compound & functional & result \\
\hline
homogeneous gas-phase protolytic reaction between PtHCl(CO)₂ and H₂ producing PtH₂(CO)₂ and HCl & ωB97X-D3(BJ) & Pt-H distance (new bond, first product) 1.60 Å; Mayer's bond order for the new platinum-hydrogen bond in the first-listed product 0.85; q_Pt (Hirshfeld, product 1) 0.11 e; distance between the newly bonded H and Cl atoms in the second product 1.28 Å; Mayer bond order of the second product's new hydrogen–chlorine bond 0.99 \\
gas-phase protolysis PtH2(MeCp)(CH3) + H2 → PtH3(MeCp) + CH4 & ωB97X-D3(BJ) & Pt-H distance (new bond, first product) 1.55 Å; Mayer's bond order for the new platinum-hydrogen bond in the first-listed product 0.88; q_Pt (Hirshfeld, product 1) 0.25 e; distance between the newly bonded H and C atoms in the second product 1.10 Å; Mayer bond order of the second product's new hydrogen–carbon bond 1.00 \\